Computed values

Formula	Case	Functional	Remark	Result
otherwise H-covered Si(001)-2×1	reaction SiCl2(g) → SiCl2* (addition to dangling bonds; the Si atom bridges the two sites) at the two atoms of one dimer (bare Si and bare Si), 2.36 nm² cell	r²SCAN+rVV10	-	Si-Si distance at the transition state (a bond that the reaction forms, shorter of two) 2.34 Å; Si-Si distance at the transition state (a bond that the reaction forms, longer of two) 2.60 Å; minimum possible magnitude of the imaginary frequency at the saddle point 162 cm-1
H-terminated Si₀.₅Ge₀.₅(001)-(2×1), pseudomorphically strained to Si (−2.0%)	reaction Si2H6(g) + H* → SiH3* + SiH4(g) (exchange with a surface group; the molecule's Si atom gives one of its own H atoms to the leaving group, and takes the surface's) at a surface Si atom, 2.36 nm² cell	r²SCAN+rVV10	one random arrangement of the alloy	d(Si–Si) at the TS (bond formed) 3.07 Å; TS bond distance Si-H, shorter of the two bonds formed in the reaction 1.57 Å; distance between Si and H at the transition state, the longer of two bonds the reaction forms 2.28 Å; d(Si–Si) at the TS (bond cleaved) 2.60 Å; TS bond length of the shorter of the two Si–H bonds that are cleaved 1.51 Å; TS bond length of the longer of the two Si–H bonds that are cleaved 1.81 Å